Calculated properties

At the r²SCAN level, La2MgRh3Sn4 [P-4m2] shows a product of resistivity and electron mean free path along the least favourable axis of 37.5 ×10⁻¹⁶ Ω m².